DFT results

## Hf<sub>3</sub>TiSi<sub>2</sub>C<sub>6</sub> (P31m, #157)
PBE results
electron band mass: 0.37 mₑ

## Au<sub>3</sub>Ga<sub>3</sub>Sb<sub>2</sub> (Pmm2, #25)
PBEsol results
calculated energy gap: 0.00 eV

## Ga<sub>5</sub>AlP<sub>3</sub>Sb<sub>3</sub> (P3m1, #156), neutral point defect Sb<sub>P</sub> (site 3 of 3), 36-atom simulation cell, with respect to the elemental phases
PBE results
remark: doubtful
E<sub>form</sub>: 0.39 eV

## NbWSe<sub>3</sub>Te (P3m1, #156), neutral point defect V<sub>Te</sub>, 24-atom simulation cell, with respect to the elemental phases
PET-MAD-S 1.6 (machine-learned potential) results
remark: doubtful: it includes the strain energy of another functional's geometry
E<sub>form</sub>: 1.67 eV

## orthorhombic platinum silicide (Pnma, #62)
revPBE results
D(E) averaged from about 0.4 eV below to about 0.4 eV above E<sub>F</sub>: 0.237 states/eV per atom

## CdGa<sub>4</sub>As<sub>4</sub>Se(11-20) surface (R3m, #160), 4.1 Å slab
PBE results
⟨d<sub>NN</sub>⟩: 2.439 Å
vertical distance between the film's topmost and bottommost nuclei: 2.647 Å
minimum interatomic distance: 2.418 Å

## Li<sub>2</sub>BiNbO<sub>6</sub>(11-20) surface (R-3, #148), 7.9 Å slab
r2SCAN results
IP: 7.36 eV

## VFeCoSi (F-43m), (110) surface, 8.0 Å film
PBE results
remark: doubtful
surface energy: 2.16 J m-2

## Sn<sub>3</sub>ZnO<sub>4</sub> (Pmm2, #25)
r²SCAN+D3(BJ)-ATM results
hole effective mass (harmonic mean over directions): 0.556 mₑ

## ScGaAl<sub>2</sub>N<sub>4</sub> (Pm, #6), neutral point defect V<sub>N</sub> (next to 1 Al, 2 Ga and 1 Sc), supercell of 32 atoms
LDA results
remark: doubtful: the moment doesn't fit the electron count, so bands are partly filled on this k-mesh
net μ<sub>spin</sub> per cell: 0.774 Bohr magnetons
max. atomic spin moment m<sub>s</sub>: 0.216 Bohr magnetons

## tetragonal WO3 (P4/ncc), (100) surface, 10.5 Å film
HSE06 results
calculated E<sub>g</sub>^dir: 2.767 eV
observed: bulk WO3 (P21/c): smallest direct gap = 3.5 eV (direct optical gap, photoelectrochemical)

## BiSbTe<sub>2</sub> (P3m1, #156), point defect Pb<sub>Sb</sub> (site 3 of 3), on 1 of 9 sublattice sites
PBE+D3(BJ) results
unit cell dimension a: 4.350 Å
lattice parameter c: 23.77 Å
mean dopant–neighbour distance over the 3 closest atoms: 3.027 Å
relative change in mean atomic volume: 0.481 %

## MnFeAl<sub>2</sub>Sn<sub>2</sub> (P-4m2, #115)
PBEsol results
magnetic moment: 0.37 μB per atom

## CsLaS<sub>2</sub> (R-3m, #166), point defect Hf<sub>La</sub>, on 1 of 7 sublattice sites
PBE results
calculated largest E<sub>g</sub> near the Fermi energy: 2.315 eV
calculated HOMO-LUMO gap: 0.000 eV

## NbWO<sub>4</sub> (Cmmm, #65)
PBEsol results
D(E) averaged from about 0.2 eV below to about 0.2 eV above E<sub>F</sub>: 0.484 states/eV per atom
G<sub>VRH</sub>: 125.1 GPa
E<sub>VRH</sub>: 326.4 GPa
Poisson's ratio (Hill): 0.305
polycrystalline longitudinal elastic wave velocity v<sub>l</sub>: 7.308 km/s
polycrystalline transverse sound velocity: 3.871 km/s

## In2SeS (R3m), sheet, 3 layers
LDA results
remark: doubtful
conduction band minimum below the vacuum level: 4.98 eV